Simulation summary

formula  space group  case  theory  remark  formation energy E_f [eV]
LaRhGa  P4/nmm  neutral H interstitial, 24-atom cell, from the pure elements  HSE06 hybrid DFT  doubtful: it includes the strain energy of another functional's geometry  -0.69
Pd4GaAl3  R3, #146  neutral palladium vacancy (V_Pd) (13-fold site), 32-atom cell, from the pure elements  r2SCAN meta-GGA  -  2.18
Ba8Rh3Ag  R-3m, #166  neutral barium vacancy (V_Ba) (next to 1 Ag and 2 Rh), 24-atom cell, from the pure elements  PET-OMat-S (machine-learned potential)  -  1.23
In7N2PAs4  Imm2, #44  neutral phosphorus interstitial (P_i), 28-atom cell, from the pure elements  AM05  doubtful: it includes the strain energy of another functional's geometry  0.95
Pd2Se3  R-3c, #167  neutral antisite selenium on the palladium sublattice (Se_Pd), 30-atom cell, Se-rich  rev-vdW-DF2  doubtful: it includes the strain energy of another functional's geometry  1.35
CaCu6Sb4  P3, #143  neutral copper vacancy (V_Cu) (7-fold site), 33-atom cell, from the pure elements  DFT (PBEsol)  -  -0.09
In3Ga4AlAs8  Amm2, #38  neutral antisite aluminum on the indium sublattice (Al_In) (site 1 of 3), 32-atom cell, from the pure elements  DFT (PBEsol)  -  -0.56
YLuSc2O6  R3  neutral Sc-on-Lu antisite, 40-atom cell, from the pure elements  HSE06 hybrid DFT  doubtful: it includes the strain energy of another functional's geometry  0.04
CsKAgSb  P21/m  neutral Sb interstitial, 32-atom cell, from the pure elements  DFT (PBEsol)  -  1.18
SrMg6Al2  P4/mmm, #123  neutral aluminum vacancy (V_Al), 72-atom cell, from the pure elements  MACE-MPA-0 (machine-learned potential)  -  0.61
Ti2Cu3Al3  Pmmm, #47  neutral antisite copper on the titanium sublattice (Cu_Ti), 32-atom cell, from the pure elements  r2SCAN meta-GGA  -  1.01
Y3Sc3In2N8  Pm, #6  neutral yttrium interstitial (Y_i), 32-atom cell, from the pure elements  HSE06 hybrid DFT  doubtful: it includes the strain energy of another functional's geometry  8.90
In5GaP2As4  P3m1  neutral In vacancy (site 5 of 5), 48-atom cell, from the pure elements  DFT (PBEsol)  doubtful  2.89
Sc2Ge2Te5  R3m  neutral Ge interstitial, 36-atom cell, from the pure elements  OFR2  doubtful: it includes the strain energy of another functional's geometry  1.08
MgNiSi  P4/nmm  neutral Si-on-Mg antisite, 48-atom cell, from the pure elements  MACE-MPA-0 (machine-learned potential)  -  0.97
Ta3Mo  I4/mmm, #139  neutral antisite tantalum on the molybdenum sublattice (Ta_Mo), 32-atom cell, Mo-rich  TM  doubtful: it includes the strain energy of another functional's geometry  0.37
MnPt8  I4/mmm, #139  neutral carbon interstitial (C_i), 27-atom cell, Mn-rich  DFT (PBEsol)  -  2.12
Mo2IrRh  Pmm2, #25  neutral antisite rhodium on the molybdenum sublattice (Rh_Mo) (site 1 of 2), 32-atom cell, from the pure elements  r2SCAN+SOC  -  -0.17
ZnSnSiO5  Amm2, #38  neutral antisite zinc on the tin sublattice (Zn_Sn), 48-atom cell, from the pure elements  WC  doubtful: it includes the strain energy of another functional's geometry  2.04
In7As3Sb4  Cm, #8  neutral indium vacancy (V_In) (site 4 of 7), 42-atom cell, from the pure elements  r2SCAN+D4  doubtful: it includes the strain energy of another functional's geometry  2.62
BaMg9Al3  P-1  neutral Mg interstitial, 26-atom cell, from the pure elements  DFT (PBEsol)  -  1.50
Ca2Al3Si4  P21  neutral Al-on-Ca antisite (18-fold site), 36-atom cell, from the pure elements  HSE06 hybrid DFT  doubtful: it includes the strain energy of another functional's geometry  1.95
TiMo3Te8  Pmm2, #25  neutral molybdenum vacancy (V_Mo) (site 3 of 3), 24-atom cell, from the pure elements  rVV10  -  1.46
Cd2Zn3S2Te3  R3m, #160  neutral zinc interstitial (Zn_i), 30-atom cell, from the pure elements  WC  doubtful: it includes the strain energy of another functional's geometry  0.81